With r²SCAN+rVV10, we obtain for La<sub>4</sub>SiSb<sub>2</sub> in I-42d an average Bader charge of La of 1.33 e, an average Bader charge of Si of -1.94 e and an average Bader charge of Sb of -1.70 e. Calculations on intermetallic RhPt<sub>3</sub>In<sub>2</sub> in Pmc2<sub>1</sub> with DFT-r2SCAN yield an average Bader charge of Rh of -0.27 e, an average Bader charge of Pt of -0.55 e and an average Bader charge of In of 0.96 e. Calculations on C<sub>10</sub>H<sub>11</sub>ClN<sub>2</sub>OS in P-1 with r²SCAN+rVV10 yield an average Bader charge of C of 0.26 e, an average Bader charge of H of 0.15 e, an average Bader charge of O of -1.23 e, an average Bader charge of N of -1.33 e, an average Bader charge of S of -0.02 e and an average Bader charge of Cl of -0.31 e. Calculations on intermetallic HfPd<sub>9</sub>Cu<sub>2</sub> in P4/mmm with DFT-r2SCAN yield an average Bader charge of Hf of 1.88 e, an average Bader charge of Pd of -0.28 e and an average Bader charge of Cu of 0.30 e. With DFT-r2SCAN, we obtain for intermetallic Hf<sub>2</sub>CuGa<sub>3</sub> in Cm an average Bader charge of Hf of 1.40 e, an average Bader charge of Cu of -0.71 e and an average Bader charge of Ga of -0.70 e. With r²SCAN+rVV10, we obtain for CrSiTe<sub>3</sub> in R-3 an average Bader charge of Cr of 1.02 e, an average Bader charge of Si of 0.64 e and an average Bader charge of Te of -0.55 e. Calculations on intermetallic LaAuIn<sub>5</sub> in P4/mmm with DFT-r2SCAN yield an average Bader charge of La of 1.27 e, an average Bader charge of Au of -1.12 e and an average Bader charge of In of -0.03 e. Calculations on potassium silver molybdenum chloride (KAgMoCl<sub>6</sub>) in P-31c with r²SCAN+U+rVV10 yield an average Bader charge of K of 0.87 e, an average Bader charge of Ag of 0.67 e, an average Bader charge of Mo of 2.00 e and an average Bader charge of Cl of -0.59 e. Calculations on strontium magnesium gallium germanide (SrMg<sub>2</sub>GaGe) in I4mm with DFT-r2SCAN yield an average Bader charge of Sr of 1.37 e, an average Bader charge of Mg of 1.42 e, an average Bader charge of Ga of -1.99 e and an average Bader charge of Ge of -2.23 e. Calculations on CaRhGe in P4/nmm with DFT-r2SCAN yield an average Bader charge of Ca of 1.34 e, an average Bader charge of Rh of -0.71 e and an average Bader charge of Ge of -0.62 e. Calculations on LaTiPO in P4/nmm with DFT-r2SCAN yield an average Bader charge of La of 2.00 e, an average Bader charge of Ti of 1.23 e, an average Bader charge of P of -1.88 e and an average Bader charge of O of -1.35 e. With DFT-r2SCAN, we obtain for W3Ni2N in P4132 an average Bader charge of W of 0.80 e, an average Bader charge of Ni of -0.38 e and an average Bader charge of N of -1.65 e. With DFT-r2SCAN, we obtain for intermetallic NiCuZn<sub>4</sub> in C2/m an average Bader charge of Ni of -0.31 e, an average Bader charge of Cu of -0.18 e and an average Bader charge of Zn of 0.12 e. Calculations on monoclinic Cs2Te6UY2 in C2/m, No. 12 with r²SCAN+rVV10 yield an average Bader charge of Cs of 0.78 e, an average Bader charge of Y of 1.87 e, an average Bader charge of U of 1.81 e and an average Bader charge of Te of -1.19 e. With DFT-r2SCAN, we obtain for intermetallic NpFe<sub>4</sub>Al<sub>8</sub> in I4/mmm an average Bader charge of Np of 1.10 e, an average Bader charge of Fe of -1.67 e and an average Bader charge of Al of 0.70 e. With DFT-r2SCAN, we obtain for Pb<sub>2</sub>In<sub>2</sub>Si<sub>2</sub>O<sub>9</sub> in Pna2<sub>1</sub> an average Bader charge of Pb of 1.42 e, an average Bader charge of In of 2.00 e, an average Bader charge of Si of 3.31 e and an average Bader charge of O of -1.49 e. Calculations on chromium carbide (Cr<sub>3</sub>C) in Cmcm with DFT-r2SCAN yield an average Bader charge of Cr of 0.53 e and an average Bader charge of C of -1.59 e. With DFT-r2SCAN, we obtain for intermetallic YSc<sub>2</sub>Cu<sub>2</sub>Ga<sub>2</sub> in R-3m an average Bader charge of Y of 1.72 e, an average Bader charge of Sc of 1.37 e, an average Bader charge of Cu of -0.91 e and an average Bader charge of Ga of -1.32 e. Calculations on V<sub>3</sub>O<sub>6</sub>(AsO<sub>4</sub>) in P-4m2 with r²SCAN+rVV10 yield an average Bader charge of V of 2.33 e, an average Bader charge of As of 2.89 e and an average Bader charge of O of -0.99 e. With DFT-r2SCAN, we obtain for YSc2Ru in P4/mmm an average Bader charge of Y of -0.04 e, an average Bader charge of Sc of 1.17 e and an average Bader charge of Ru of -2.31 e. With DFT-r2SCAN, we obtain for scandium gallium aluminum oxide (ScGa<sub>2</sub>AlO<sub>6</sub>) in C2/c an average Bader charge of Sc of 2.10 e, an average Bader charge of Ga of 1.94 e, an average Bader charge of Al of 2.60 e and an average Bader charge of O of -1.43 e. With r²SCAN+rVV10, we obtain for C<sub>13</sub>H<sub>20</sub>N<sub>2</sub>O in P-1 an average Bader charge of C of 0.21 e, an average Bader charge of H of 0.06 e, an average Bader charge of O of -1.26 e and an average Bader charge of N of -1.31 e. Calculations on monoclinic CuSrTe3Y in P2_1/m, No. 11 with r²SCAN+rVV10 yield an average Bader charge of Sr of 1.49 e, an average Bader charge of Y of 1.85 e, an average Bader charge of Cu of 0.16 e and an average Bader charge of Te of -1.17 e. With DFT-r2SCAN, we obtain for intermetallic MgHfCo<sub>4</sub> in F-43m an average Bader charge of Mg of 1.57 e, an average Bader charge of Hf of 1.40 e and an average Bader charge of Co of -0.74 e.